Computed values

At the LAK + Boltzmann transport with a constant mean free path level, Pd15P2 (R-3) (r2SCAN structure) (remark: not checked against measurements) shows a transverse orbital magnetoresistance Δρ/ρ at Bλ = 100 T nm (averaged over three axes) of 4.2 %, a transverse orbital magnetoresistance Δρ/ρ at Bλ = 1000 T nm (averaged over three axes) of 88 %, a longitudinal Lorentz-force magnetoresistance Δρ/ρ<sub>0</sub> (three-axis mean, B × mean free path = 100 T nm) of 2.4 % and a longitudinal Lorentz-force magnetoresistance Δρ/ρ<sub>0</sub> (three-axis mean, B × mean free path = 1000 T nm) of 37 %. At the r2SCAN+rVV10 level, one Ni atom on free-standing monolayer GaS with one S vacancy in the upper face (remark: not checked against measurements) shows an activation energy for penetration of the sheet from its lowest-energy site of 2.93 eV. At the r²SCAN level, SiC (F-43m, #216) (tensile axis ∥ [111], all other σ<sub>ij</sub> = 0) shows a Young's modulus E in the linear elastic regime of 569 GPa. At the ωB97M-V/SMD//B3LYP-D4 level, the second intermediate in the aqueous cleavage of the Si-N bond of Si(NH2)2F-NHSiH3 (a cluster model of silicon nitride) by H3PO4 (no further explicit waters, etchant at 1 mol/L, associative path; at this point: adduct) shows a Wiberg index of the scissile Si–N bond to the leaving group of 0.47, an IAO charge on the central Si atom of 1.84 e, a leaving N atom charge (IAO) of -0.94 e and a Si-O Wiberg bond order (new bond) of 0.65. According to DFT-LDA, rutile TiO2 ((100) film strained 50% of the way to the lattice of RhO2, space group Pnnm, the ideal rutile cell's axes, single domain at 0 K and fixed strain) (remark: the same calculation in r2SCAN+rVV10 missed its lab check; functionals disagree on whether it's polar; undoped rutile TiO2 comes out much too soft) has an average static dielectric constant of 2910, a static ε<sub>r</sub> perpendicular to the film surface of 353, an ε<sub>a</sub>(0) of 353, a static κ along the b axis of 293 and a c-axis static κ of 8070. At the HSE level, an O-site vacancy adjacent to an O-site vacancy (V<sub>O</sub>–V<sub>O</sub>) in m-ZrO<sub>2</sub> (charge -1, spin 1/2, on the O site with 4 Zr at a mean 2.21 Å and the O site with 4 Zr at a mean 2.21 Å, about Ci symmetry, nucleus: Zr with 6 O at 2.05 to 2.26 Å, 3.46 Å from the atom with the most spin, mean of 2 alike) (remark: not checked against measurements) shows a C<sub>Q</sub>(⁹¹Zr) of -37.8 MHz and a η of 0.15. According to ωB97M-V/C-PCM//B3LYP-D4, hydrolysis of the Si–N bond in the silicon nitride cluster model SiF<sub>3</sub>-NH<sub>2</sub> by water in aqueous solution (associative pathway in pure water, 3 extra explicit H2O) (remark: this method missed its lab check; the change with temperature is unreliable; ωB97M-V's Si-N barriers are far below those from measured etch rates) has a log10 of the Eyring rate constant per bond (s⁻¹) in pure water at 80 °C of 7.5 and a log10 of the Eyring rate constant per bond (s⁻¹) in pure water at 160 °C of 6.8. At the HSE06 on r2SCAN+rVV10 geometries level, the 180° domain wall on (10-10) in wurtzite Zn0.917Cd0.083O (the zigzag inversion boundary IDB*, one random arrangement of 216 sites) (remark: not checked against measurements) shows a domain wall energy of 129 mJ/m² and an average domain wall migration barrier per unit area for a one-step advance of a flat wall of 241 mJ/m². According to r2SCAN+rVV10, a C atom (in C10H29N4Ta; bonded to N and 3 C) of reacted Ta(NtBu)(NMe2)3 (turned into C10H29N4Ta (with H2 from the slab, on O)) on α-cristobalite SiO<sub>2</sub>(101) surface with 4.9 single silanol groups per nm² (adsorbed at a surface density of 0.61 × 10¹⁴ per cm²) (remark: other products may be lower) has a carbon–nitrogen bond length of 1.45 angstrom, a C-C bond distance of 1.53 angstrom and a vertical position with respect to the top non-H surface atom prior to adsorption of 3.1 angstrom. According to DD-PBE0, interstitial O in amorphous InGaZnO4 (cooled at 270 K/ps) (at a site where it rests at charge 0 as a peroxide ion, with O bonded to Zn at 2.02 Å, Ga at 2.06 Å, and O bonded to Ga at 1.98 Å, Zn at 2.03 Å) (remark: a learned potential made the glass; not checked against measurements, and a related check on crystals missed; one site in one model; includes a lasting rearrangement of the glass) has a (0/2-) transition level below the conduction band of 1.64 eV and a (0/2-) transition level above the valence band of 1.97 eV. At the r2SCAN+rVV10 level, monoclinic P21/c ZrO<sub>2</sub> doped with 6.25% Ti on the cation sites (in-plane lattice fixed to the polar phase's (001) plane at -3% biaxial strain, most stable orientation of this phase, one Zr<sub>30</sub>Ti<sub>2</sub>O<sub>64</sub> special quasirandom structure) (remark: not checked against measurements) shows a calculated band-gap energy (counting any defect levels) of 3.59 eV. At the transition-state theory on r2SCAN+rVV10 level, the reaction Si-O + H2O → Si-OH + H-O of one molecule with one Si-O bond in a-La<sub>2</sub>Si<sub>2</sub>O<sub>7</sub> (one reaction site chosen for a low transition state: 1.59 Å bond, attacked Si 4-fold coordinated by O, leaving O linked to 1 Si and 2 La, making angles of 105° and 141° with the bond) (remark: not checked against measurements; a learned potential made the glass; other bonds change too; the search is unsure in glasses with a metal; includes the molecule's move from another atom, where it may react more easily; rough, as the saddle's unstable mode wasn't resolved; the attacked bond doesn't fully break; a higher saddle may lie on the way; no tunnelling or back reaction) shows a common logarithm of the rate constant in s⁻¹ at T = 400 °C, given a molecule neighboring the bond of 7.3 and a common logarithm of the rate constant in s⁻¹ at T = 900 °C, given a molecule neighboring the bond of 9.8. According to GGA-PBEsol, Ga replacing In (Ga<sub>In</sub>) in c-In<sub>2</sub>O<sub>3</sub> (In site with S<sub>6</sub> symmetry, neutral charge state) has an on-site force constant of Ga along the softest direction of 8.5 eV/Å², an on-site force constant of Ga along the intermediate principal axis of 12.8 eV/Å² and a Ga self-force constant along the stiffest principal axis of 12.8 eV/Å². According to one-shot HSE06 on r2SCAN+rVV10 orbitals and geometries, a free-standing (101) film of 4 cation layers cut from anatase (I41/amd) TiO2 (at +2% biaxial strain, bare) (remark: not checked against measurements; one-shot gaps come out too wide in this compound; the k-mesh can miss a band edge) has an electron affinity χ (two-surface average) of 4.24 eV and a calculated band-gap energy (counting any surface states) of 4.21 eV. According to r²SCAN, W on Nb's site at the top of the slip by 1/2[1-11] on (110) in Nb (Im-3m) (remark: not checked against measurements) has a segregation energy at the site closest to the fault plane (negative = bound) of 0.226 eV, a ΔE<sub>seg</sub> (most favorable site near the fault, negative = segregation favored) of -0.011 eV and a change in fault energy per 1% of sites, estimated for a dilute random solid solution of 10.2 mJ/m². At the PBE0-D3(BJ) level, the gas-phase reaction W(CH3)6 → W(CH2)(CH3)4 + CH4 shows a transition-state imaginary frequency, given as a positive number of 1254 cm⁻¹, a C-H bond length in the transition state (breaking bond) of 1.387 angstrom, a W-C bond length in the transition state (breaking bond) of 2.43 angstrom and a d<sub>TS</sub>(C-H), forming bond of 1.48 angstrom.